Within r²SCAN+U, triclinic Cu$_3$ZnV$_4$O$_{14}$ (copper zinc vanadium oxide) (space group P1, triclinic) is found to have a bulk modulus of 73 GPa.